| formula | case | functional | remark | surface reaction barrier from the adsorbed reactant, E_act [eV] | transition-state energy relative to the separated reactants [eV] | Ea,rev (from adsorbed products) [eV] | ΔE‡_overall, largest rise from any state to a subsequent one, desorption step included [eV] |
|---|---|---|---|---|---|---|---|
| hydroxylated α-cristobalite SiO2(101) with 4.9 single silanols per nm² | reaction O-V(NMe2)3* + H2O → O-V(NMe2)2(OH)* + HNMe2 (co-reactant's ligand exchange; following O-H* + V(NMe2)4 → O-V(NMe2)3* + HNMe2; the grafted V is bonded to one O of the surface), 1.63 nm² cell | RPBE//r2SCAN+rVV10 | r2SCAN+rVV10 missed its lab check on barriers; the reference surface isn't in its lowest form; the reference surface relaxed to a lower form | 0.46 | 0.39 | 0.56 | 0.46 |